Simulation summary

Within r2SCAN+rVV10, Ga2Se3 in P-3m1 (orbitals: Ga Se) is found to have a share of Ga p at the bottom of a free layer's empty states of 22 %, a share of Se s at the bottom of a free layer's empty states of 2 % and a share of Se p at the bottom of a free layer's empty states of 37 %.